Task: estimate the r²SCAN result for Al₄Cu₁₅Ge [P4/mmm].
Answer: average volume per atom 12.1 A^3/atom

Q: What does HSE give for MnRb₂TeO₆ [P-31c]?
A: The size of the largest magnetic moment inside any manganese atomic sphere is 2.70 μB.